DFT results

Sr2MgV2O8 (space group R-3m) by PBEsol+U (remark: doubtful: it includes the strain energy of another functional's geometry) -> mixing energy relative to Sr3V2O8 and Mg3V2O8 in the R-3m structure 89.31 meV atom⁻¹